formula	case	functional	remark	quadrupole coupling C_Q of ¹⁷O [MHz]	field-gradient asymmetry η
amorphous InGaZnO4	O atom (bonded to 3 In; 3.83 Å from the defect) at an O vacancy (charge +2; the missing O was bonded to 1 In, 1 Ga and 2 Zn; nearest metals Zn at 1.9 Å, Ga at 2.4 Å, Zn at 2.5 Å, In at 2.6 Å and Ga at 3.4 Å)	DFT-r2SCAN	such values missed their lab check; a learned potential made the glass; includes a lasting rearrangement of the glass	4.93	0.79